Compound & Space group & System & Method & Calculated widest band gap in the vicinity of the Fermi level [eV] & Calculated HOMO-LUMO energy gap ΔEHL [eV] & Total magnetic moment per cell [μB] & Largest atomic spin magnetic moment [μB] \\
\hline
Ba2LaNbO6 & C2/m & Sn_Nb, 16.7% Sn doping & HSE06 & 4.536 & 0.154 & 1 & 0.168 \\